DFT results

Calculations on a regular Al-O bond near the interface of amorphous Al2O3 on β-Ga2O3(-201) (1.1 Å into the amorphous Al2O3 from interface 2, total charge 0, reaction: Al-O + H2 → Al-H + H-O) with r2SCAN+rVV10 + transition-state theory with a kT/h prefactor (remark: one path at one site in one model; not checked against measurements) yield a decadic logarithm of the forward rate constant in 1/s, corrected for zero-point energy, at 125 °C of -2.1 and a decadic logarithm of the forward rate constant in 1/s, corrected for zero-point energy, at 400 °C of 4.2.
Calculations on missing O atom near the interface of a GeO<sub>2</sub> film on Ge(001) (5.1 Å into the amorphous GeO2 from interface 2, total charge 0, reaction: Ge-Ge + H2O → Ge-OH + H-Ge) with HSE06 + transition-state theory with a kT/h prefactor (remark: one path at one site in one model; may include a change elsewhere in the stack; not checked against measurements) yield a decadic logarithm of the forward rate constant in 1/s, corrected for zero-point energy, at 125 °C of 5.9, a decadic logarithm of the forward rate constant in 1/s, corrected for zero-point energy, at 400 °C of 9.0, a log10 of the ZPE-corrected reverse rate constant in s⁻¹ at 125 °C of -4.3 and a log10 of the ZPE-corrected reverse rate constant in s⁻¹ at 400 °C of 3.0.
With HISS + transition-state theory with a kT/h prefactor, we obtain for a non-defective Si-O bond near the SiO<sub>2</sub>-on-Si<sub>0.75</sub>Ge<sub>0.25</sub>(001) interface (Si<sub>0.75</sub>Ge<sub>0.25</sub> strained to Si) (0.8 Å into the amorphous SiO2 from interface 1, total charge 0, reaction: Si-O + HF → Si-F + H-O) (remark: one path at one site in one model; not checked against measurements) a decadic logarithm of the forward rate constant in 1/s, corrected for zero-point energy, at 125 °C of -8.8, a decadic logarithm of the forward rate constant in 1/s, corrected for zero-point energy, at 400 °C of 0.3, a log10 of the ZPE-corrected reverse rate constant in s⁻¹ at 125 °C of 8.9 and a log10 of the ZPE-corrected reverse rate constant in s⁻¹ at 400 °C of 10.8.
With HSE06 + transition-state theory with a kT/h prefactor, we obtain for missing O atom near the interface of an Al<sub>2</sub>O<sub>3</sub> film on Si(001) (2.8 Å into the amorphous Al2O3 from interface 1, the upper (001) face of Si against Al2O3, total charge +1, reaction: H in the O vacancy → the vacancy + H on a nearby anion) (remark: one path at one site in one model; not checked against measurements) a decadic logarithm of the forward rate constant in 1/s, corrected for zero-point energy, at 125 °C of -27.5, a decadic logarithm of the forward rate constant in 1/s, corrected for zero-point energy, at 400 °C of -10.8, a log10 of the ZPE-corrected reverse rate constant in s⁻¹ at 125 °C of 4.4 and a log10 of the ZPE-corrected reverse rate constant in s⁻¹ at 400 °C of 8.1.
With RPBE + transition-state theory with a kT/h prefactor, we obtain for missing O atom near the interface of a SiO<sub>2</sub> film on Si(001) (1.3 Å into the amorphous SiO2 from interface 1, total charge 0, reaction: Si-Si + HF → Si-F + H-Si) (remark: one path at one site in one model; not checked against measurements) a decadic logarithm of the forward rate constant in 1/s, corrected for zero-point energy, at 125 °C of -3.3, a decadic logarithm of the forward rate constant in 1/s, corrected for zero-point energy, at 400 °C of 3.5, a log10 of the ZPE-corrected reverse rate constant in s⁻¹ at 125 °C of -21.0 and a log10 of the ZPE-corrected reverse rate constant in s⁻¹ at 400 °C of -6.9.
With RPBE + transition-state theory with a kT/h prefactor, we obtain for a dangling bond on Si bonded to two C and one O, near the interface between SiO<sub>2</sub> and the underlying 3C-SiC(001) (0.8 Å into the 3C-SiC from interface 2, total charge 0, reaction: Si• + H2 → Si-H + H) (remark: one path at one site in one model; the same calculation in HSE06 missed its lab check) a decadic logarithm of the forward rate constant in 1/s, corrected for zero-point energy, at 125 °C of -6.0 and a decadic logarithm of the forward rate constant in 1/s, corrected for zero-point energy, at 400 °C of 1.9.
With r2SCAN+rVV10 + transition-state theory with a kT/h prefactor, we obtain for an N dangling bond (backed by three Ga) near the interface of HfO2 on GaN(0001) (1.2 Å into the GaN from interface 2, the N face, (000-1), of GaN against HfO2, total charge 0, reaction: N• + H2 → N-H + H) (remark: one path at one site in one model; the released atom ends up bonded, not free; not checked against measurements) a decadic logarithm of the forward rate constant in 1/s, corrected for zero-point energy, at 125 °C of 10.9 and a decadic logarithm of the forward rate constant in 1/s, corrected for zero-point energy, at 400 °C of 12.0.
Calculations on a Si dangling bond (backed by two Si and one Ge, a model of the Pb1 centre) near the interface of Si<sub>0.5</sub>Ge<sub>0.5</sub>(001)/SiO<sub>2</sub> interface with Si<sub>0.5</sub>Ge<sub>0.5</sub> pseudomorphically strained to Si (1.0 Å into the Si0.5Ge0.5 from interface 1, total charge 0, reaction: Si• + HF → Si-F + H) with RPBE + transition-state theory with a kT/h prefactor (remark: one path at one site in one model; a route with other bond changes is lower; the released atom ends up bonded, not free; not checked against measurements) yield a decadic logarithm of the forward rate constant in 1/s, corrected for zero-point energy, at 125 °C of -7.3, a decadic logarithm of the forward rate constant in 1/s, corrected for zero-point energy, at 400 °C of 1.2, a log10 of the ZPE-corrected reverse rate constant in s⁻¹ at 125 °C of -3.8 and a log10 of the ZPE-corrected reverse rate constant in s⁻¹ at 400 °C of 3.2.